DFT results

r2SCAN meta-GGA gives a (110)-oriented film of Y2NiIn (about 7 Å thick (on the ordered crystal's own axes), with Al for the outermost In) a work function of 3.4 eV.

r2SCAN meta-GGA gives SrY3In2 in Pmc21 (remark: doubtful: it includes the strain energy of another functional's geometry) a formation energy of -0.4 eV per atom.

r2SCAN+SOC predicts that the (100) surface of Nb2Co2In in P4/mbm (3.5 Å film) has a density of states within about 0.2 eV of the Fermi level of 0.892 states/eV per atom, a largest spin moment on one atom of 1.677 μB and a largest orbital moment on one atom, in size of 0.075 μB.

r2SCAN+D3(BJ) gives the neutral Se_S defect (site 3 of 3) in ordered PtS0.6Se1.2Te0.2 in P3m1, #156 (45-atom cell) a density of states within about 0.4 eV of the Fermi level of 0.243 states/eV per atom.

r2SCAN meta-GGA predicts that the neutral V_Hf defect (next to 5 Ge, 5 Hf and 5 Ti) in ordered Hf2.5Ti2.5Ge3 in Amm2, #38 (32-atom cell) has a mean outward shift of the defect site's first shell of neighbours of -0.019 Å and a largest shift of a host atom of 0.104 Å.

sX-LDA gives a (010)-oriented film of HgGa2Se2 (about 9 Å thick ({11-20} on the underlying hexagonal axes), with S for the outermost Se) an electron affinity of 4.3 eV.

r2SCAN+rVV10 gives the neutral V_Si defect (site 3 of 3) in Hf3Co2Ni4Si6 in C2/m, #12 (45-atom cell, from the pure elements) (remark: doubtful: it includes the strain energy of another functional's geometry) a formation energy of 3.1 eV.

PET-OMat-S (machine-learned potential) predicts that ordered SrCuInSe2.5S0.5 in Cm, #8 has a shear modulus (Hill average) of 14.52 GPa, a Young's modulus (Hill average) of 38.10 GPa, a highest zone-centre vibration of the computed cell of 229.5 cm⁻¹, an energy of mixing from SrCuInS3 and SrCuInSe3 in the Cmcm structure of 3.777 meV/atom, a Poisson's ratio (Hill average) of 0.312 and a longitudinal speed of sound in a polycrystal of 3.091 km/s.

PET-OMat-S (machine-learned potential) predicts that the Pt2AgZn2 (100) surface in P4/mbm, #127 (3.7 Å film) has a surface energy of 1.3 J/m².

PET-OMAD-S (machine-learned potential) predicts that Pd4Te in Fdd2, #43 has a volume of 16 Å³ per atom.

r2SCAN+D3(BJ) predicts that the neutral V_O defect (4-fold site) in Ag2In2GeO6 in C2/m, #12 (33-atom cell, from the pure elements) has a formation energy of 3.7 eV.

DFT (PBEsol) gives N substituting for C in LiCO2 in P21/c (1 in 8) a net spin moment of the cell of 1 μB and a largest spin moment on one atom of 0.206 μB.

HSE06 hybrid DFT gives a (110)-oriented film of ordered W0.5Mo0.5Ge2 (about 9 Å thick) a work function of 4.3 eV.

DFT-LDA gives the Al_Mg defect in MgPt2 in I41/amd, #141 (1 in 8) (remark: doubtful: it includes the strain energy of another functional's geometry) a substitution energy of -0.6 eV.

HSE06 hybrid DFT gives the Ba2OsH6 (111) surface in Fm-3m, #225 (4.6 Å film) an ionization potential of 3.1 eV.

r2SCAN meta-GGA gives a neutral Nb-on-Zr antisite (site 2 of 2) in Hf2Zr5NbN8 in P2/m (32-atom cell, from the pure elements) a formation energy of 1.7 eV.

r2SCAN+rVV10 predicts that a freestanding sheet of SnZnS2 in P63mc, #186 (1 layer) (remark: doubtful) has an electron affinity of 3.2 eV.

HSE06 hybrid DFT predicts that BaCu2Ga5 in C2/m, #12 has a density of states within about 0.4 eV of the Fermi level of 0.273 states/eV per atom.

r2SCAN meta-GGA gives the Au_Pt defect (site 3 of 4) in HfPt9Sn2 in P4/mmm, #123 (1 in 36) a density of states within about 0.4 eV of the Fermi level of 0.258 states/eV per atom.

DFT (PBEsol) gives the neutral V_Sr defect in SrAg2Si2 in I4/mmm, #139 (25-atom cell) a density of states within about 0.4 eV of the Fermi level of 0.362 states/eV per atom.

HSE06 hybrid DFT gives the Cd2In2O5 (11-20) surface in R3m, #160 (5.3 Å film) a calculated smallest direct gap of 1.836 eV.

r2SCAN+SOC gives the (100) surface of ScAlGe in P4/nmm (15.4 Å film) a surface energy of 1.2 J/m².

DFT-LDA gives the ordered In0.25Al0.75P0.25As0.75 (11-20) surface in R3m, #160 (6.1 Å film) (remark: doubtful: it includes the strain energy of another functional's geometry) a surface energy of 0.9 J/m².

DFT-LDA predicts that the (100) surface of Fe2NiAs in I4/mmm (3.5 Å film) has a net magnetic moment of 1.6 μB per atom.

r2SCAN meta-GGA predicts that ordered PdSi0.5Ge2.5P2 in P1, #1 has a mean distance from Ge to its 4 nearest neighbours of 2.409 Å.

MS0 predicts that the Sc2GaTe (110) surface in Cmcm, #63 (8.0 Å film) has a density of states within about 0.2 eV of the Fermi level of 0.850 states/eV per atom.

DFT (PBEsol) predicts that the (11-20) surface of CsSrBr3 in R-3 (8.1 Å film) has an ionization potential of 6.5 eV.

HSE06 hybrid DFT predicts that V2WSiGe5 in P1, #1 has a volume of 14 Å³ per atom.

AM05 gives the Si_As defect in U2AsN2 in P-3m1, #164 (25% Si) a density of states within about 0.4 eV of the Fermi level of 1.698 states/eV per atom, a spin polarisation near the Fermi level of 47.22 %, a net spin moment of the cell of 8.963 μB and a largest spin moment on one atom of 1.194 μB.

r2SCAN+D3(BJ) predicts that PdNb2S6 in C2/m, #12 has a volume of 19 Å³ per atom.

DFT (PBEsol) predicts that the Ru6Pt (10-11) surface in R-3m, #166 (9.3 Å film) has a density of states within about 0.2 eV of the Fermi level of 1.399 states/eV per atom.

vdW-DF3-opt1 predicts that MgCdZnO3 in C2/m, #12 has a calculated widest gap near the Fermi level of 0.636 eV and a calculated gap between filled and empty levels of 0.636 eV.